Simulation summary

PBEsol on HSE06 geometries run on monoclinic ZrO2 [P21/c], C on O's site next to Y on Zr's site, charge 0, spin 1/2, on the O site with 3 Zr at a mean 2.09 Å, about C1 symmetry, nucleus: Y with 6 O at 2.17 to 2.36 Å and 1 C at 2.87 Å, part of the defect, 2.87 Å from the atom with the most spin (remark: the isotropic part lacks core polarization) finished: A_iso(⁸⁹Y) = 1.17 MHz, ⁸⁹Y uniaxial hyperfine constant (A∥ − a_iso)/2 = -0.19 MHz
r²SCAN on HSE06 geometries run on C [Fd-3m], Mg on C's site next to Sn on C's site, charge +1, spin 1/2, about Cs symmetry, nucleus: C with 3 C at 1.49 to 1.61 Å, 1 Mg at 1.87 Å and 1 Sn at 2.31 Å, 3.11 Å from the atom with the most spin, mean of 2 alike (remark: in a test radical the isotropic part was over 25% off the all-electron value) finished: A_iso(¹³C) = 40.4 MHz, ¹³C anisotropic hyperfine parameter b (A∥ = a + 2b) = 16.2 MHz
HISS + one-dimensional multiphonon theory with HSE06 coupling run on rhombohedral perovskite LaAlO₃, Fe dopant on an Al site (FeAl), spin-polarized, total moment 4 μB at charge state +1 and 5 μB at charge state 0 (remark: the carrier changes its orbital on the way; from an extrapolated curve; such values missed their lab check badly, and real capture can be far faster) finished: direct multiphonon-emission cross section for valence-band hole capture at room temperature, q = 0 = 1.6e-15 cm²
rev-vdW-DF2 run on loss of one H atom from adsorbed NH₃ to the surface, forming NH₂* and H*, on Al-terminated Ni₂Al₃(10-11) finished: length of the breaking N-H bond in the transition state = 1.51 Å, imaginary frequency of the transition state (magnitude, rigid slab) = 1269 1/cm, Bader charge on the adsorbate in the transition state (net) = -0.87 e, change in forward activation energy on including zero-point energy = -0.22 eV
r²SCAN+rVV10 run on W(110) surface, no adsorbates or surface termination groups, reaction F* + H* → HF (ligand's removal by adsorbed hydrogen; following HF → F* + H*), lateral cell area of 1.13 nm² finished: ZPE correction to E_a = -0.07 eV, difference in zero-point energy between the separated products and the reactant state (products minus reactant) = 0.03 eV
rev-vdW-DF2 run on surface reaction Hf(NH₂)I₃_ads → Hf(NH₂)I₂_ads + I_ads on HfN(100), Hf/N termination (remark: this method puts whole depositions too far uphill) finished: reaction energy at infinite separation of the adsorbed species = 0.60 eV
HSE run on ordered GeSe₀.₂₅S₀.₇₅ [P-1], Zr dopant on a Ge site (ZrGe), ordered alloy, 2i site coordinated by 2 S and 1 Se, mean distance 2.48 Å finished: nearest-neighbour distance d_NN of Zr (neighbour: S), charge +2 = 2.56 Å, magnitude of the Zr displacement from its lattice site for defect charge +2 = 0.46 Å, nearest-neighbour distance d_NN of Zr (neighbour: S), charge +1 = 2.60 Å, magnitude of the Zr displacement from its lattice site for defect charge +1 = 0.41 Å, nearest-neighbour distance d_NN of Zr (neighbour: S), charge 0 = 2.58 Å, magnitude of the Zr displacement from its lattice site for defect charge 0 = 0.48 Å
r²SCAN molecular dynamics run on fluorinated bixbyite In₂O₃(111), 3.4 bridge-bonded F per nm², recoil ejection of O from the surface, O recoil of 7.707 eV, one trajectory, polar 25° from the outward normal, azimuth random among open directions, O 0.63 Å below the topmost atom with 3 bonds to surface In atoms, 1.78 nm² cell, 0 K finished: local magnetic moment in the atomic spheres of the O at 6.69 fs = 0.00 Bohr magnetons, local magnetic moment in the atomic spheres of the O at 13.16 fs = 0.00 Bohr magnetons, local magnetic moment in the atomic spheres of the O at 21.05 fs = 0.69 Bohr magnetons, local magnetic moment in the atomic spheres of the O at 32.16 fs = 1.17 Bohr magnetons, local magnetic moment in the atomic spheres of the O at 47.5 fs = 1.32 Bohr magnetons, local magnetic moment in the atomic spheres of the O at 67.94 fs = 1.44 Bohr magnetons
RPBE//rev-vdW-DF2 run on surface reaction NH₃(ads) + O(ads) → NH₂(ads) + OH(ads) on Ru(10-15) bearing 8.9 preadsorbed O per nm², lateral cell area: 1.35 nm² (remark: the layer rearranges into a higher form than its reference, and a lower one may exist; the search may have missed a lower arrangement of the layer) finished: activation energy relative to the separately adsorbed reactants = 1.22 eV
GGA-PBEsol run on cubic BAs [F-43m], interstitial Zr atom (Zrᵢ), lowest-energy structure on the migration pathway (remark: not checked against measurements) finished: lowest principal elastic dipole moment at charge 0 (positive sign: defect expands the lattice) = 13.4 eV, intermediate eigenvalue of the elastic dipole tensor in charge state 0 (positive for lattice expansion) = 13.4 eV, highest principal component of the elastic dipole tensor, P_max (charge state 0, positive for expansion of the host) = 45.8 eV
rev-vdW-DF2 run on HCO* on Ir(211) at an acac precoverage of 1.6 nm⁻², 1.82 nm² cell, acac: acetylacetonate (remark: this method missed its lab check on clean surfaces; the layer has a lower arrangement that the search missed; the search may have missed a lower arrangement of the layer; the clean surface's cell may differ in width) finished: adsorption energy relative to that on the clean surface (positive = destabilized) = 0.04 eV
r²SCAN+rVV10 run on HfSiO₄ glass, reaction Hf-O + CH3OH → Hf-OCH3 + H-O of one molecule with one Hf-O bond, for one representative 2.02 Å Hf–O bond, attacked Hf coordinated by 6 O, leaving O by 3 Hf, at 113° and 147° to the breaking bond (remark: a learned potential made the glass; other bonds change too) finished: zero-point shift in the energy of the molecular precursor state at the bond (free gas and empty glass as reference) = 0.14 eV
r²SCAN+rVV10 run on uncovered GaN(10-10) surface, reaction H2O → OH* + H* (dissociative adsorption), lateral cell area of 0.99 nm² (remark: this method missed its lab check on barriers; no saddle was found) finished: ΔE‡ (from the start of the path) = 0.00 eV
r²SCAN run on amorphous In-Ga oxide (In:Ga = 1:5), O atom (bonded to 3 Ga at 1.85 to 2.10 Å) (the higher in coupling of 2 such), defect-free, quenched sample 6 (remark: such values missed their lab check; a learned potential made the glass) finished: NQCC C_Q for ¹⁷O = 4.41 MHz, η (EFG) = 0.46
G0W0@ωB97X-D3(BJ)//ωB97X-D3(BJ) run on gaseous ZnF(acac), name: (acetylacetonato)fluorozinc (remark: not checked against measurements) finished: negative of the energy of occupied level 14 relative to vacuum, counted from the highest, degenerate levels grouped = 16.2 eV, negative of the energy of occupied level 15 relative to vacuum, counted from the highest, degenerate levels grouped = 16.7 eV, negative of the energy of occupied level 16 relative to vacuum, counted from the highest, degenerate levels grouped = 17.0 eV, negative of the energy of occupied level 17 relative to vacuum, counted from the highest, degenerate levels grouped = 17.4 eV, negative of the energy of occupied level 18 relative to vacuum, counted from the highest, degenerate levels grouped = 17.5 eV, negative of the energy of occupied level 19 relative to vacuum, counted from the highest, degenerate levels grouped = 18.2 eV
HSE06//r²SCAN+rVV10 run on initially bare Si0.5Ge0.5(100), with buckled dimers (p(2×2)), after adsorbing 6.5 H per nm², reaction H(g) → H(surface), 1.23 nm² cell (remark: r2SCAN+rVV10 missed its lab check on metals; one random arrangement of the alloy) finished: avg. reaction energy, zero to current coverage = -3.12 eV
optB86b-vdW run on monolayer boron phosphide on a polar monolayer of α-In2Se3-type Ga2Se3, 2×2 on √3×√3 cells, rotated by 30°, the polar layer strained to fit, as the polar layer's dipole switches from away from boron phosphide to toward it (remark: not checked against measurements) finished: change in electrostatic potential difference (top vacuum minus bottom vacuum) = 2.153 V, change in the valence band offset (boron phosphide's edge minus the polar layer's) = -0.965 eV, change in the conduction band offset (boron phosphide's edge minus the polar layer's) = -1.486 eV, change in the mean electrostatic potential at boron phosphide's atoms relative to the polar layer's = 0.988 V
r²SCAN-D4/SMD//B3LYP-D4 run on HF attack on a Ti(OH)₂F-OTi(OH)₃ cluster representing TiO₂ with Ti–O bond rupture in aqueous medium, 3 additional explicit waters, etchant concentration 1 mol L⁻¹, via initial coordination of the entering ligand to the metal, not the lowest route located (remark: this method missed its lab check; the metal has fewer neighbors than in many solids, so may react far more easily than its film; the metal may hold too few waters; ωB97M-V's barriers on metals are below measured ones; forms with a further bridge, which can be much lower, were left out) finished: overall free-energy barrier ΔG‡ (25 °C, largest climb from the reactants or any earlier minimum) = 44.8 kJ mol⁻¹
detailed balance with unit sticking on rev-vdW-DF2 run on CH3C(CH2)NH2 adsorbed on Ni/Si-terminated NiSi(010) (axes b < a < c) (remark: this method missed its lab check on binding energies) finished: log10 of the thermal desorption rate constant k_des in s⁻¹ at 200 °C = -5.6, log10 of the thermal desorption rate constant k_des in s⁻¹ at 300 °C = -1.3, log10 of the thermal desorption rate constant k_des in s⁻¹ at 400 °C = 1.7
RPBE//rev-vdW-DF2 run on Ti(CH3NCH2)(N(CH3)2) adsorbed on Al-terminated Al3Ti(110) precovered with 8.6 C per nm², lateral cell area: 1.4 nm² (remark: the same calculation in rev-vdW-DF2 missed its lab check on clean surfaces; the surface itself rearranges; the layer rearranges into a higher form than its reference, and a lower one may exist; the program warned about an electronic state; the layer has a lower arrangement that the search missed; may include a further rebuilding of the surface) finished: adsorption energy relative to that on the clean surface (positive = destabilized) = -1.04 eV
ωB97M-V//r²SCAN+rVV10 run on monoclinic HfO₂(-111) with hydroxyl coverages of 2.3 OH/nm² (terminal) and 2.3 OH/nm² (bridging), reaction O-H* + Cu(dmap)2 → O-Cu(dmap)* + Hdmap (first ligand exchange; dmap = 1-dimethylamino-2-propoxo), lateral cell area of 1.31 nm² (remark: not checked against measurements) finished: adsorption energy prior to reaction, negative for binding = -2.42 eV, reaction energy after desorption of the gaseous product, relative to the separated reactants = -0.52 eV, E_rxn at the most stable site found (separated products vs. separated reactants) = -1.54 eV, reaction energy from separated reactants to adsorbed products, before desorption = -2.85 eV, E_des (product) = 2.32 eV
r²SCAN run on interstitial H in amorphous In-Ge oxide (In:Ge = 5:1), charge -1, with H bonded to In at 1.70 Å, and 2.52 Å from the nearest O (remark: a learned potential made the glass; this method's wavenumbers just missed their lab check) finished: highest hydrogen mode frequency, harmonic = 1832 1/cm, H Bader charge = -0.34 e
PBEsol + Landauer transport run on silver-containing Σ = 7 (321)[-111] symmetrical tilt boundary in body-centred cubic Mo, replacing Mo, 2.69 solute atoms per nm² (remark: the same calculation in r2SCAN missed its lab check on pure metals' clean boundaries; the solute changed the boundary's structure; may not be converged) finished: solute contribution to the specific grain boundary resistance = 0.106 fΩ m², AR = 0.845 fΩ m², average reflection probability R = 51.0 %, conductance per area from the Landauer formula = 0.6037 ×10¹⁵ S/m²
DD-PBE0 on HSE06 geometries run on diamond cubic Si, Ga–Co complex (Ga_Si–Coᵢ), charge 0, spin 1, about C3v symmetry, nucleus: Si with 4 Si at 2.34 to 2.39 Å and 1 Co at 2.45 Å, 2.45 Å from the atom with the most spin, mean of 3 alike finished: net unpaired spin inside the atomic Voronoi polyhedron = 0.026 electrons